Q: What does r²SCAN+rVV10 give for polar orthorhombic (Pca21) Hf0.5Zr0.5O2 with Cr on 12.5% of the cation sites and compensating vacancies on 3.12% of the O sites (stress-free, one quasi-random Hf14Zr14Cr4O62 cell, single domain, axis 1 the long one and 3 along the polarization as counted from fluorite) (remark: not checked against measurements)?
A: The piezoelectric coefficient e33 is -2.13 C m⁻², the piezoelectric coefficient e31 is -1.42 C m⁻², the piezoelectric coefficient e32 is -1.43 C m⁻², the piezoelectric coefficient e15 is -0.16 C m⁻² and the piezoelectric coefficient e24 is 0.52 C m⁻².

Task: estimate the DFT (LDA) result for wurtzite GaN with 16.7% Gd on the cation sublattice ((0001) film, equibiaxial strain +2%, one SQS realization, cell contents Ga40Gd8N48) (remark: the same calculation in r2SCAN+rVV10 missed its lab check).
Answer: ε∞ (E ⊥ c) 6.41 and high-frequency dielectric constant parallel to the c axis 6.41

Task: estimate the r²SCAN+rVV10 result for RuO4 on AlN(0001) with 75% of top Al sites capped by NH2 and 25% by NH3 (molecular adsorption, coverage 1.00 nm⁻²) (remark: the gap nearly closes, so it's sensitive to the cell and method; the slab has an unscreened polarization field).
Answer: deformation energy of the surface 0.02 eV, adsorbate deformation energy 0.01 eV, interaction energy of the deformed adsorbate and surface -0.53 eV, nonlocal correlation contribution to the adsorption energy (dispersion) -0.23 eV, ΔZPVE upon adsorption 0.00 eV and largest harmonic wavenumber of the adsorbed species 976 1/cm

Q: What does harmonic transition-state theory on rev-vdW-DF2 give for the reaction Ti(CH3NCH2)(N(CH3)2)2(Cp)* → Ti(N(CH3)2)2(Cp)* + CH3NCH2* on Al-terminated γ-TiAl(110) (remark: this method missed its lab check on barriers; the program warned about an electronic state)?
A: The base-10 logarithm of the forward reaction rate constant in s⁻¹ at 200 °C is 7.8, the base-10 logarithm of the forward reaction rate constant in s⁻¹ at 300 °C is 8.5, the base-10 logarithm of the forward reaction rate constant in s⁻¹ at 400 °C is 8.9 and the lg(k_rev/s⁻¹) at 300 °C, site-normalised, unit coverages is -2.7.

Q: What does LAK on r²SCAN geometries give for an O vacancy (charge +1; the missing O was bonded to 1 In, 1 Ga and 1 Zn; nearest metals Zn at 1.9 Å, Ga at 2.0 Å, In at 2.6 Å, Ga at 2.6 Å and In at 2.9 Å) in amorphous InGaZnO4 (a-InGaZnO4) (remark: not checked against measurements; a learned potential made the glass; it may ionize in a larger cell; this form is never the stable one in HSE06)?
A: The square root of the second central moment of the full EPR spectrum due to In, Ga and H hyperfine interactions is 88.8 mT, the RMS field spread σB of the whole In, Ga and H EPR hyperfine pattern about its center of gravity (largest single-nucleus contribution excluded) is 19.7 mT and the spin PR (fraction of the ~170-atom supercell) is 0.039.

Task: estimate the scalar-relativistic r²SCAN result for a two-atom system of uncharged N and Al in free space (lowest state found, classical two-body scattering using the repulsive portion of V(R), COM collision energy) (remark: not checked against measurements).
Answer: cross section for momentum transfer at an energy of 100 eV 1.85 Å², cross section for momentum transfer at an energy of 300 eV 0.922 Å², cross section for momentum transfer at an energy of 1000 eV 0.391 Å² and cross section for momentum transfer at an energy of 3000 eV 0.145 Å²

Task: estimate the DD-PBE0 on HSE06 geometries result for Pt on Si's site next to interstitial C in diamond cubic Si (Fd-3m) (charge -1, spin 1/2, about Cs symmetry, nucleus: Si with 1 C at 1.81 Å and 3 Si at 2.34 to 2.42 Å, 1.81 Å from the atom with the most spin) (remark: the isotropic part lacks core polarization).
Answer: isotropic part of the ²⁹Si hyperfine tensor 26.8 MHz and axial spin-dipolar term b of the ²⁹Si A-tensor (A∥ = a_iso + 2b) -0.43 MHz

Q: What does DFT-r2SCAN give for an O atom (bonded to 2 In, 1 Ga and 1 Zn; 3.13 Å from the defect) at interstitial H (charge +1; as a hydroxyl; nearest metals In at 2.6 Å, Zn at 2.6 Å, In at 2.6 Å, In at 2.6 Å and In at 2.7 Å) in amorphous In-Ga-Zn oxide (In:Ga:Zn = 5:1:3) (remark: not checked against measurements; a learned potential made the glass; without the cell's charged background, about 0.2 eV higher per unit of positive charge; with the core hole its sign may differ)?
A: The initial-state ΔBE(O 1s) vs. the O mean in the defect-free film is 0.18 eV and the initial-state ΔBE(O 1s) vs. the same atom without the defect is 0.10 eV.

Q: What does r²SCAN+rVV10 give for one Xe atom in organosilicate glass (SiCOH) with CH2 as a quarter of its bridges (modelled as Si32C16O48H32) (at one cell's bottleneck, in a ring of 10 Si, 3 C and 7 O atoms, centred 1.27 Å from the nearest atom of the undisturbed glass, closest contact Xe to H 2.57 Å) (remark: the glass is a bond-switching model)?
A: The jump length across the barrier is 6.4 angstrom, the Δr_max of the glass atoms (initial to final state of the jump) is 0.9 angstrom, the barrier height of that single hop above the higher of its two minima, at coarser numerical settings is 0.90 eV and the diffusion barrier of that individual hop from its more stable site, with coarser settings is 2.29 eV.

Q: What does HISS + one-dimensional multiphonon theory with HSE06 coupling give for Mg on Si's site in 4H-SiC (P63mc) (on the quasi-cubic site of Si, net spin 2 μB at charge 0 and 1 μB at charge -1) (remark: from an extrapolated curve; such values missed their lab check badly, and real capture can be far faster)?
A: The direct multiphonon hole capture cross-section at room temperature, charge state -1 is 8.1e-15 cm².

Task: estimate the ωB97M-V//ωB97X-D3(BJ) result for the gas-phase dissociative electron attachment e⁻ + MoCl3(OEt) → MoCl3⁻ + OEt (remark: not checked against measurements; a structure keeps a stray imaginary mode).
Answer: reaction threshold energy from thermochemistry at 0 K 0.68 eV

Task: estimate the PBEsol on r²SCAN geometries result for W vacancy migration in WSi2 (I4/mmm) (diffusion of the material's own atoms) (remark: not checked against measurements; a structure wasn't relaxed in its final electronic state; activation energies built on it missed their lab check).
Answer: in-plane migration barrier, (001) plane 7.01 eV and upper limit on the migration energy for diffusion in all three dimensions 9.98 eV

Task: estimate the optB88-vdW//rev-vdW-DF2 result for AlH(CH3)2F adsorbed on Al-terminated RuAl(100) precovered with 13.0 F per nm² (1.07 nm² cell) (remark: the same calculation in rev-vdW-DF2 missed its lab check on clean surfaces; the surface itself rearranges; the layer rearranges into a higher form than its reference, and a lower one may exist).
Answer: formation energy relative to Al(s), CH4(g), HF(g) and H2(g) -0.90 eV

Task: estimate the DFT-PBEsol result for rutile TiO2 ((111) film clamped to the lattice of MoO2, space group C2/c, the ideal rutile cell's axes a ≤ b) (remark: the same calculation in r2SCAN+rVV10 missed its lab check; r2SCAN+rVV10 missed a lab check of how strain shifts anatase's soft mode; undoped rutile TiO2 comes out much too soft).
Answer: frequency of the soft mode polarized along a 122 1/cm, wavenumber of the soft transverse optical phonon polarised along b 122 1/cm, soft phonon frequency for polarization along c 85 1/cm, fractional soft-mode contribution to ε_ion along a 0.16, relative weight of the soft mode in the phonon part of the permittivity (E ∥ b) 0.16 and Δε_soft/ε_ion along c 0.26

Q: What does transition-state theory on rev-vdW-DF2//r²SCAN+rVV10 give for the reaction [S]* + Ru(EtCp)2 → EtCp* + [S]Ru(EtCp) (Ru(EtCp)2 = bis(ethylcyclopentadienyl)ruthenium) at a full inhibitor layer of benzenethiol (bound by PhSH → C6H5* + S* + ½ H2; 1.9 per nm²) on pristine Ru(0001) (at a gas pressure of 10 Pa, in a 1.57 nm² simulation cell) (remark: not checked against measurements; from a constrained structure, not a true saddle; the separated products may be too high; with estimated vibrations)?
A: The log10 of net reaction events per site per second at 150 °C, disregarding competing reactions is -51.6, the log10 of net reaction events per site per second at 250 °C, disregarding competing reactions is -41.2 and the log10 of net reaction events per site per second at 350 °C, disregarding competing reactions is -34.1.

Task: estimate the r²SCAN+rVV10 result for MoCl5 adsorbed on a full inhibitor layer of butylphosphonic acid (bound by BuPO3H2 → PC4H10O3* + H*; 3.8 per nm²), less one molecule per cell, on bare TiSi2 (C54) (001) (surface cell area 1.57 nm²) (remark: the adsorbed precursor is ionized, so this holds only at about one per cell; the slab has a lower form).
Answer: closest approach of the molecule's Cl to any inhibitor H atom 1.94 angstrom, height of the precursor Mo atom above the topmost heavy atom of the undisturbed layer -2.3 angstrom and q_Bader of the adsorbed molecule -0.83 e

Task: estimate the RPBE//rev-vdW-DF2 result for the reaction CH3OH* → CH3* + OH* on Ir(111) precovered with 1.9 (EtCp) per nm² (supercell area of 1.61 nm²) (remark: the reactant is unbound in this method, so this means little).
Answer: forward barrier Ea,fwd, referenced to the adsorbed reactant 2.33 eV

Task: estimate the CCSD(T)//ωB97X-D3(BJ) result for the gas-phase diatomic TaBr dissociating to Ta + Br (remark: not checked against measurements; includes a large, rough spin-orbit shift; a ground state's spin is unsure; an atom's spin-orbit lowering may be too small).
Answer: dissociation energy at 0 K 3.56 eV

Task: estimate the r²SCAN + T-matrix and Boltzmann transport result for interstitial F in cubic BAs (F-43m) (charge -1, no free-carrier scattering, 1e20 defects/cm³) (remark: this method missed its lab check on dopants that give free carriers).
Answer: kL (T = 200 K) 369 W/m·K, kL (T = 400 K) 240 W/m·K and kL (T = 600 K) 180 W/m·K

Q: What does r²SCAN+rVV10 give for one Bi atom on free-standing monolayer 1H-WSe2 with one W vacancy (at its deepest site)?
A: The atom height above the monolayer mid-plane is 0.00 angstrom, the Bader charge on the Bi atom is 1.08 e, the Hirshfeld magnetic moment of Bi is 0.01 μ_B, the M_tot is 1 μ_B, the r_min(Bi–Se) is 2.74 angstrom and the r_min(Bi–W) is 3.27 angstrom.

Q: What does r²SCAN on HSE06 geometries give for the Ti_Hf–V_O center in m-HfO2 (charge -2, spin 1, on the O site with 4 Hf at a mean 2.20 Å, about C1 symmetry, nucleus: Hf with 6 O at 2.03 to 2.26 Å, 3.41 Å from the atom with the most spin) (remark: hardly checked against measurements for such a metal; the isotropic part lacks core polarization)?
A: The isotropic hyperfine coupling constant of ¹⁷⁷Hf is -8.31 MHz and the axial part (A∥ − A_iso)/2 of the ¹⁷⁷Hf hyperfine tensor is -0.22 MHz.

Task: estimate the PBEsol with a finer k-mesh on r²SCAN+rVV10 geometries result for tetragonal-phase (P4mm) PbTiO3(001) with IrO2-terminated SrIrO3(001) top and bottom contacts shorted together (17 cation layers, PbO-terminated, cubic perovskite SrIrO3 strained to match the film, abrupt interfaces, single domain) (remark: the same calculation in r2SCAN+rVV10 missed its lab check; a band edge is near the Fermi level in r2SCAN+rVV10, so carriers may spill into the film; includes any change in the interface's bonding).
Answer: n-type SBH difference between polarization states (away from minus toward the electrode) 0.98 eV

Task: estimate the r²SCAN+rVV10 + harmonic transition-state theory on rescaled rev-vdW-DF2 geometries and vibrations result for N diffusion into the Cu(100) surface (N at 1.7 at./nm², from its strongest binding site on the surface to its strongest within 2.15 Å below it).
Answer: lg(k/s⁻¹) at 200 °C -8.9, lg(k/s⁻¹) at 300 °C -5.1 and lg(k/s⁻¹) at 400 °C -2.4

Q: What does DFT-r2SCAN give for an extra Cl atom in amorphous Ru50Ta50 (mean over cells, without zero-point energy) (remark: not checked against measurements; a site's energy may be too low, if the glass itself settled; an unconverged hop may be higher; for H in metallic glasses such barriers are mostly above the measured ones; a learned potential made the glass)?
A: The Ea for diffusion is 2.20 eV.

Q: What does PBEsol on r²SCAN+rVV10 geometries give for a freestanding Al2O3 thin film with (001) surfaces and 6 cation layers derived from the bulk θ structure (C2/m) (2 NH3 adsorbed per side per 34 Å², (2×1) surface unit cell, indices of the 11.8 × 2.9 × 5.6 Å bulk cell) (remark: not checked against measurements)?
A: The surface energy γ (mean of both faces, relative to the crystal and free NH3 at 0 K) is 0.38 J/m², the 0 K formation energy E_f relative to bulk corundum (R-3c) and NH3(g) is 161.3 meV per cation, the energy of the crystal that it was cut from relative to the bulk α (corundum, R-3c) phase is 94.7 meV per cation and the E_ads per NH3 on the clean slab (negative if exothermic) is -2.110 eV.

Q: What does rev-vdW-DF2 give for solid Al(C19H36N3)Cl2 (C19H36N3 has SMILES CC(C)N(C(=NC1CCCCC1)[N-]C1CCCCC1)C(C)C) (molecular crystal in the C2/c structure, primitive cell of 2 formula units) (remark: this method missed its lab check on differences between like compounds; this functional's sublimation energies depend on the pseudopotentials)?
A: The vibrationless sublimation energy Δ_subE at 0 K is 158.6 kJ/mol, the estimated sublimation enthalpy ΔH_sub at 298 K (static ΔE_sub − 2RT) is 153.7 kJ/mol, the static sublimation energy without molecular relaxation is 163.7 kJ/mol and the single-molecule energy change on optimisation in vacuo from the solid-state geometry is -5.1 kJ/mol.

Q: What does r²SCAN+rVV10//PBE0-D3(BJ) give for the gas-phase reaction Al(C2H5)2I → Al(C2H5)(CH2)I + CH3 (remark: not checked against measurements)?
A: The ΔH_298K of reaction is 314.4 kJ/mol.

Q: What does PBEsol ΔSCF on r²SCAN+rVV10 geometries give for a C atom (in C4H10AlO4; bonded to 2 O and 2 C) of the adsorbed product of the step O-AlMe(OiPr)* + O3 → O-AlMe(OCMe2-OOOH)* (earlier: AlMe2(OiPr) monomer binds at O-H and loses Me as CH4) on α-cristobalite SiO2(101) slab with single (Q3) silanols at a coverage of 4.9 nm⁻² (adsorbed at an areal density of 0.61/nm²) (remark: not checked against measurements; the product may have lower forms)?
A: The carbon 1s core-electron binding energy shift (ΔCEBE) relative to C bonded to H, O and 2 C in gaseous (CH3)2AlOCH(CH3)2 is 1.33 eV.

Task: estimate the r²SCAN on HSE06 geometries result for the H_i–H_i center in rutile (TiO2) (charge +1, spin 1/2, about C1 symmetry, nucleus: O with 3 Ti at 1.89 to 2.04 Å, 2.04 Å from the atom with the most spin) (remark: this charge is never the stable one).
Answer: eQV_zz/h at the ¹⁷O nucleus 1.23 MHz and Voronoi spin population of the atom 0.009 electrons

Task: estimate the HISS result for a Si dangling bond (backed by three Si, a centre of the Pb family) near the interface of SiO2/Si(001) (1.0 Å into Si from interface 1, EF = E_VBM(Si), H2 molecule reference) (remark: one site in one model; not checked against measurements).
Answer: defect formation energy from the H-passivated site, charge state +1 1.52 eV, defect formation energy from the H-passivated site, charge state 0 1.28 eV and defect formation energy from the H-passivated site, charge state -1 2.38 eV

Q: What does HISS give for the peroxide state of self-trapped holes (charge +2) in amorphous In-Zn oxide with cation ratio In:Zn = 1:5 (within a few Å of a VBM O site, initial bonds: O–Zn 1.89 Å, O–Zn 1.91 Å, O–Zn 1.93 Å) (remark: a learned potential made the glass; not checked against measurements, and a related check on crystals missed; one site in one model)?
A: The charge-state transition level (+2/0) under the CBM is 2.15 eV and the charge-state transition level (+2/0) referenced to the VBM is 0.77 eV.

Task: estimate the r²SCAN+rVV10 result for a C atom (in C8H10O2Ru; bonded to 3 C and Ru; one of 2 alike) of the adsorbed product of the step Ru(dmbd)(CO)3 → Ru(dmbd)(CO)2* + CO* (dmbd = 2,3-dimethylbutadiene) on bare, unpassivated (100) TiN (adsorbed at an areal density of 0.86/nm²) (remark: the product may have lower forms).
Answer: minimum C–C bond length 1.42 angstrom, maximum C–C bond length 1.50 angstrom, interatomic distance between bonded C and Ru atoms 2.29 angstrom and vertical distance above the highest heavy atom of the adsorbate-free surface 4.7 angstrom